interstitial O at the (10 -6 -4 1)/(8 -6 -2 -9) asymmetric grain boundary (70°) of hcp Ru, site ranked 130 of 137 by stability with a machine-learned interatomic potential (1 = most stable), 0.99 solute atoms/nm²; DFT (PBEsol) (remark: not checked against measurements); E_seg relative to the most stable site in bulk Ru (negative if bound): -0.19 eV